First-principles data

near-interfacial arsenic vacancy in the Al₂O₃/In₀.₅Ga₀.₅As(110) system, 7.1 Å into the In0.5Ga0.5As from interface 1, the upper (110) face of In0.5Ga0.5As against Al2O3, at a site bonded to 2 Ga + 2 In, Fermi level at the VBM of In0.5Ga0.5As, against grey As / HSE06 hybrid DFT (remark: one site in one model; includes a wider rearrangement of the stack; not checked against measurements) / defect formation energy in charge state -2: 4.48 eV / defect formation energy in charge state -3: 5.50 eV
antiferrodistortive SrTiO₃, osmium substituting for titanium, charge +3, spin 1/2, about C1 symmetry, nucleus: Sr with 12 O at 2.67 to 2.89 Å, 3.45 Å from the atom with the most spin, mean of 2 alike / HSE06 hybrid DFT (remark: some of the distortion may be the host's own) / nuclear quadrupole coupling constant of ⁸⁷Sr: 17.8 MHz / asymmetry of the EFG tensor: 0.42 / integrated spin magnetization in the atom's Voronoi volume: 0.001 electrons
non-crystalline In-Ga oxide of metal composition In:Ga = 3:1, O atom (neighbours Ga at 1.85 Å (which has 4 O), In at 2.16 Å (5 O), In at 2.24 Å (3 O); 3.08 Å from the defect) at an O vacancy (charge 0; the missing O was bonded to 3 In; nearest metals In at 1.6 Å, In at 2.2 Å, In at 2.6 Å, In at 2.8 Å and Ga at 3.0 Å), broadened by 1 eV, energy scale aligned to the experimental peak of ZnO / LAK with a full core hole on r²SCAN geometries (remark: such values missed their lab check; a learned potential made the glass) / O K-edge absorption onset at a cross section of 0.25 Mb: 531.75 eV / O K-edge absorption centroid position in the 528–548 eV window: 538.05 eV / position of the 1st of 4 absorption peaks at the O K edge: 534.4 eV / O K-edge NEXAFS peak energy (2nd peak out of 4): 536.3 eV / energy position of peak 3 of 4 in the O K-edge absorption spectrum: 538.0 eV / energy of the 4th of 4 peaks in the oxygen K-edge X-ray absorption spectrum: 542.0 eV
amorphous multicomponent oxide with In, Ga and Zn cations in a mole ratio of 3:1:1, Ga atom (neighbours O at 1.87, 1.87, 1.93, 1.93 and 2.09 Å; nearest metal Zn at 2.92 Å), melt-quench model no. 7, without defects / HSE06 ΔSCF on r²SCAN geometries (remark: not checked against measurements; a learned potential made the glass) / ΔBE(Ga 2p) relative to the Ga mean in the defect-free film: -0.30 eV
Ru₂Si [Pnma], ruthenium self-interstitial / RPBE (remark: the same calculation in r2SCAN missed its lab check on diffusion in compounds; its lowest form is Ru on Si's site plus Si interstitial; the path runs obliquely to this direction) / activation energy for migration along [001]: 0.99 eV / activation energy for diffusion along c (formation + migration), stoichiometric crystal at 300 °C: 4.29 eV / migration barrier along the c axis relative to the lowest metastable state on the path: 0.33 eV
rutile GeO₂ [P4₂/mnm], scandium substituting for germanium, lowest-energy configuration for each charge state / HSE06 hybrid DFT (remark: not checked against measurements) / (0/−) charge transition level above the VBM: 0.24 eV / pressure coefficient of the (0/-1) transition level relative to the valence band maximum: -5 meV/GPa / ∂(E_CBM − ε(0/-1))/∂P: 57 meV/GPa
antipolar o-ZrO₂ (001) film (Pbca, freestanding, 6 cation layers thick), bare surfaces, (hkl) referred to 10.1 × 5.3 × 5.1 Å, 1 La-for-Zr substitution and 1 H interstitial per 53 Å² cell, dopants in the second cation layer / one-shot HSE06 on r²SCAN+rVV10 orbitals and geometries (remark: not checked against measurements; the k-mesh can miss a band edge) / ionisation potential of the dopant-side surface: 7.82 eV / far-side ionization potential (IP): 7.76 eV / E_vac − E_CBM at the surface near the dopants: 2.73 eV / electron affinity (EA) at the face farther from the dopants: 2.67 eV / calculated electronic band gap (counting any surface states): 5.09 eV
sinoite (Si₂N₂O), nickel substituting for silicon, charge -2, spin 1, about C1 symmetry, nucleus: N with 2 Si at 1.65 Å and 1 Ni at 1.95 Å, 1.95 Å from the atom with the most spin, mean of 2 alike / PBEsol on HSE06 geometries / isotropic ¹⁴N hfcc: 13.8 MHz / dipolar hyperfine coupling T of ¹⁴N (A∥ = A_iso + 2T): 2.37 MHz / ¹⁴N NQCC: -1.51 MHz / integrated spin magnetization in the atom's Voronoi volume: 0.103 electrons
borosilicate glass with a 4:15 molar ratio of boron to silicon (model composition Si₃₀B₈O₇₂), reaction Si-O + NH3 → Si-NH2 + H-O of one molecule with one Si-O bond, at one 1.63 Å bond picked for a low transition state and for a low product, with the attacked Si bonded to 4 O, and the leaving O to 1 B and 1 Si at an angle of 137° to the bond, with the molecule beside it, before it reacts / r²SCAN+rVV10 (remark: the glass is a bond-switching model) / net charge on the attacked Si by Bader partitioning: 3.26 e / q_Bader(leaving O): -1.62 e / atoms-in-molecules (AIM) net charge of the molecule's nitrogen: -1.39 e / partial charge (Bader) on the transferred H: 0.48 e
PbTiO₃ (perovskite, 8 f.u. cell, 1 Zr in place of Ti), SG P4mm, σ_ij = 0, pseudocubic a ≤ b ≤ c / r²SCAN+rVV10 (remark: this method missed its lab check; functionals give different forms of the perovskite cell; the cell is polar, so this may be a frozen ferroelectric's response) / soft-mode frequency along the a axis: 82 cm-1 / b-axis soft-mode frequency: 82 cm-1 / frequency of the soft mode polarized along c: 152 cm-1 / fractional soft-mode contribution to ε_ion along a: 0.61 / proportion of the ionic dielectric response along b arising from the soft phonon: 0.61 / fractional soft-mode contribution to ε_ion along c: 0.47
O vacancy with 2 N in place of 2 O beside it near the interface of orthorhombic Hf0.5Zr0.5O2(100) on amorphous SiO2, 0.7 Å from interface 1, on the orthorhombic Hf₀.₅Zr₀.₅O₂ side / HISS (remark: one site in one model; shallow levels aren't counted; involves a charge at which two N have bonded as N2 or its anion; the defect moves or rebonds away from this site; includes a wider rearrangement of the stack; its depth differs with its charge) / lowest-formation-energy charge state at the VBM of orthorhombic Hf₀.₅Zr₀.₅O₂: 6 e / stable charge state with the Fermi level at the CBM of orthorhombic Hf₀.₅Zr₀.₅O₂: 0.00 e
hexagonal BN, aluminum–nitrogen complex (Al_B–N_B), at the measured lattice, charge +1, spin 1/2, about C1 symmetry, nucleus: B with 3 N at 1.43 to 1.48 Å, 2.47 Å from the atom with the most spin / HSE06 hybrid DFT / boron-11 quadrupole coupling constant (QCC): 3.45 MHz / asymmetry of the EFG tensor: 0.39 / integrated spin magnetization in the atom's Voronoi volume: 0.009 electrons / s-projected spin magnetization within the atom's PAW sphere: -0.001 electrons / N_p↑ − N_p↓ in the atom's PAW sphere: 0.001 electrons